Calculations on the Cl interstitial (Cl_{i}) in titanium(III) nitride (TiN) (Fm-3m) (Cl_N plus the kicked-out N atom, p_Cl2 = 1 bar, competing compounds not considered) with r2SCAN meta-GGA (remark: not checked against measurements; the small cell strains the interstitial, raising its energy) yield a log10 of the equilibrium concentration of dissolved Cl in atoms per host atom at 100 °C of -118.7, a log10 of the equilibrium concentration of dissolved Cl in atoms per host atom at 400 °C of -67.6 and a log10 of the equilibrium concentration of dissolved Cl in atoms per host atom at 800 °C of -43.8.
With ωB97M-V//ωB97X-D3(BJ), we obtain for gaseous Co(CO)4⁺ (cation of: tetracarbonylcobalt) (remark: a ground state's spin is unsure) a spin multiplicity of the lowest electronic state of 3.
With LAK on r2SCAN geometries, we obtain for a Zn atom (bonded to 5 O at 2.02 to 2.10 Å) in a-InZnO (In:Zn = 1:1) (melt-quench model no. 1, without defects) (remark: such values missed their lab check; a learned potential made the glass) a C_Q (e²qQ/h) of ⁶⁷Zn of 13.0 MHz.
With ωB97M-V//ωB97X-D3(BJ), we obtain for the gas-phase dissociative electron attachment e⁻ + IrF(CO)3 → Ir(CO)3⁻ + F (remark: not checked against measurements; far from the other functionals) a thermodynamic threshold (T = 0 K) of 2.29 eV.
Calculations on a surface Ir atom (bonded to 9 Ir, and to C of the adsorbate; 0.1 Å above the adsorbate-free surface's top heavy atom) beside intact adsorbed HCHO on bare Ir(111) (coverage 0.98 per nm²) with PBEsol ΔSCF on r2SCAN+rVV10 geometries (remark: at best metastable, as a reacted form is lower) yield a binding energy of the Ir 4f7/2 photoemission line (zero at the Fermi level, calibrated using one measured line) of 60.47 eV and an Ir 4f7/2 chemical shift referenced to the substrate's own Ir 4f7/2 line of -0.34 eV.
Calculations on an extra La atom in organosilicate glass (SiCOH) with two methyl groups to three Si (Fermi level at mid-gap) with DD-PBE0 on r2SCAN geometries (remark: not checked against measurements; the glass is a bond-switching model; a higher charge may be more stable) yield an equilibrium charge state of 1 e.
With HSE06 ΔSCF on r2SCAN+rVV10 geometries, we obtain for a C atom (bonded to H and 2 C; one of 5 alike) of intact adsorbed aniline on pristine am-InGaZnO4 surface (adsorbed at an areal density of 0.86/nm²) (remark: not checked against measurements; one small patch, and a learned potential made the glass) a core-level C 1s binding-energy shift (relative to C bonded to H and 2 C in gaseous aniline, 1.39 and 1.40 Å from its heavy neighbours) of 1.03 eV.
With optB88-vdW//rev-vdW-DF2, we obtain for the decomposition of surface-bound SiH4 to surface-bound SiH3 and H on Mo(110) with 3.6 coadsorbed Br atoms per nm² (surface cell area 1.12 nm²) (remark: the same calculation in rev-vdW-DF2 missed its lab check on clean surfaces' barriers) a transition-state energy relative to the gas-phase reactant of -1.94 eV.
Calculations on tetragonal (P4mm) PbTiO3(001) sandwiched between SrO-terminated SrRuO3(001) electrodes under short-circuit conditions (13 cation planes thick, ending in TiO2, cubic perovskite SrRuO3 strained to fit the film, abrupt single-domain model, polarity named as it started, planes counted from the interface that the polarization points away from) with r2SCAN+rVV10 (remark: not checked against measurements; the film lost most of its polarization as it relaxed) yield a layer-projected DOS at the Fermi energy, cation layer 7 of 1.3e-06 per eV per cation, a layer-projected DOS at the Fermi energy, cation layer 8 of 8.1e-07 per eV per cation, a layer-projected DOS at the Fermi energy, cation layer 9 of 2.6e-05 per eV per cation, a layer-projected DOS at the Fermi energy, cation layer 10 of 3.9e-05 per eV per cation, a layer-projected DOS at the Fermi energy, cation layer 11 of 0.00031 per eV per cation and a layer-projected DOS at the Fermi energy, cation layer 12 of 0.0017 per eV per cation.
With HSE06-D3(BJ)//r2SCAN+rVV10, we obtain for the etch step (*Ge)2GeF2 + F2(g) → (*Ge)GeF3 + *GeF (F2 breaking the Ge-Ge back bond; once the site has reacted with 1 HF) on H/Ge(100)-(2×1) with H-Ge-Ge-H dimers (1.28 nm² surface cell) (remark: its k-points omit Γ, so the gap may be too wide) a calculated pre-reaction bandgap of the thin slab with surface states of 1.83 eV, a pre-reaction highest occupied energy level of the slab with respect to vacuum of -5.45 eV, a lowest unoccupied level of the slab relative to the vacuum level before reaction of -3.62 eV, a calculated thin-slab band gap including surface states after the reaction step and removal of any gaseous product of 1.88 eV, a vacuum-referenced energy of the slab's highest occupied state after reaction and desorption of any volatile product of -5.78 eV and a vacuum-aligned lowest unoccupied level of the product slab, free of gaseous products of -3.89 eV.
With DD-RSH-CAM, we obtain for a Pd substitutional on W (Pd_{W}) in 2H-tungsten(IV) selenide (P6_3/mmc) a shortest Pd–Se separation, defect charge -2 of 2.41 Å and a distance of the Pd atom from the lattice site, charge -2 of 0.65 Å.
Calculations on the reaction Br* + H* → HBr(g) (recombinative desorption) at an atom of a step's edge and a top atom bonded to it (Si-Br and C-H) on otherwise H-covered 4H-SiC(000-1) with bilayer steps (2.62 nm² cell) with r2SCAN+rVV10 (remark: not checked against measurements) yield a reaction energy ΔEr to the isolated products of 3.93 eV, a reaction energy with products still adsorbed of 3.54 eV and a product desorption energy of 0.39 eV.